First-principles data

formula & space group & case & functional & result & experiment \\
\hline
beta-Ga$_{2}$O$_{3}$ & C2/m, No. 12 & ε$_{biax}$ = +1% in the (001) plane & DFT-PBE & length of lattice vector a 12.59 angstrom; b lattice parameter 3.119 angstrom; lattice parameter c 5.854 angstrom; ρ 5.577 g/cm³; average nearest-neighbor distance ⟨d$_{NN}$⟩ 1.894 angstrom; min. Ga–1NN distance 1.861 angstrom & Ga2O3 (C2/m): a = 4.982, c = 13.433 Å (298 K, on the paper's own axes); unstrained Ga2O3 (β, C2/m): density 5.88 g/cm³ (X-ray density) \\
TiTa2NbC4 & Cm & +1.5% biaxial strain in the (010) plane & DFT-PBEsol & length of lattice vector a 10.50 angstrom; b lattice parameter 3.095 angstrom; lattice parameter c 5.482 angstrom; ρ 10.42 g/cm³; average nearest-neighbor distance ⟨d$_{NN}$⟩ 2.205 angstrom; min. Ti–1NN distance 2.194 angstrom & - \\